Calculated properties

Formula; Symmetry; System; Method; Remark; Lowest plasmon energy ħω_p (highest-conductivity or averaged polarization) [eV]
Ac₄GeTe₃; No. 65; wavelength: 633, thickness: 10; r²SCAN+rVV10, for the best-conducting or the mean polarisation; above a zero of ε1 at 1.28 eV that is too damped to count; 11.40
Sc₄SeS₄; No. 87; wavelength: 633, thickness: 10; r²SCAN, for the best-conducting or the mean polarisation; -; 1.79